DFT results

At the HSE06 level, an interstitial H atom adjacent to an interstitial H atom in theta-Al₂O₃ (charge -1, spin 1/2, about C1 symmetry, nucleus: O with 4 Al at 1.83 to 2.01 Å, 2.24 Å from the atom with the most spin) (remark: this charge is never the stable one) shows a net p spin on the atom (in its PAW sphere) of 0.023 electrons.